## amorphous InGaZnO4 (cooled at 270 K/ps), O atom (bonded to 2 In and 2 Ga; 2.79 Å from the defect) at an O vacancy (charge 0; the missing O was bonded to 2 In and 1 Ga; nearest metals In at 1.7 Å, In at 2.1 Å, Ga at 2.4 Å, Ga at 3.1 Å and Ga at 3.4 Å)
DFT (r2SCAN) results
remark: such values missed their lab check; a learned potential made the glass; the structure isn't a minimum in HSE06
NQCC C_Q for ¹⁷O: 2.10 MHz
quadrupolar asymmetry parameter η_Q: 0.87